Simulation summary

We ran HSEsol on a (010) film of NiCuMg2Ge2 (about 12 Å thick ({001} on the underlying tetragonal axes), with In for the outermost Mg) and found that its computed electronic band gap is 0.00 eV.
We ran hybrid DFT (HSE06) on tetragonal Hg4Pd3Zr in I4/mmm and found that its computed electronic band gap is 0.00 eV.
When Sc8ZnCuSe2S4 in C2/m is calculated with DFT (r2SCAN), the computed electronic band gap is 0.00 eV.
We ran r2SCAN0 on orthorhombic SnTi3O8 in Immm and found that its computed electronic band gap is 4.53 eV.
We ran hybrid DFT (HSE06) on rhombohedral AlPdSrBa(11-20) in R3m (6.6 Å film) and found that its computed electronic band gap is 0.00 eV.
When triclinic Zr3GeS2Se6 in P1 is calculated with LDA (VWN), the computed electronic band gap is 0.00 eV.
We ran hybrid DFT (HSE06) on orthorhombic Pd3Ge(010) in Pnma (11.6 Å film) and found that its computed electronic band gap is 0.00 eV.
We ran HISS on the (001) surface of CaPd4P2 in P42/mnm (7.4 Å film) and found that its computed electronic band gap is 0.00 eV.